Compound; Symmetry; System; Functional; DOS within ~0.2 eV of EF [states/eV per atom]; E_strained − E_unstrained [meV atom⁻¹]; Mean biaxial stress (tension positive) [GPa]
Cu2TlSe2; I4/mmm; -2.4% biaxial strain in the (100) plane; GGA-PBEsol; 0.466; 5.786; -1.855